Compound & Symmetry & Theory & Result \\
\hline
CsIn$_{2}$NpCl$_{6}$ & #146 & r2SCAN+U & site moments (Np) 3.69 μB \\
Ba$_{3}$CuNb$_{2}$O$_{9}$ & #12 & r2SCAN shifted to the HSE06 gap & refractive index at 589 nm (at 25° from c) 2.09; refractive index at 589 nm (along b) 2.10; refractive index at 589 nm (at 28° from a) 2.13 \\
SrIrF$_{5}$ & #15 & r²SCAN & field gradient Vzz (Sr) -3.39 ×10²¹ V/m²; field gradient's asymmetry (Sr) 0.29; quadrupole coupling size (Sr) 25.0 MHz; highest NQR line (Sr) 4.14 MHz \\
Cu$_{7}$Zn$_{2}$Ga$_{2}$ & #44 & r²SCAN & energy of formation -0.04 eV per atom \\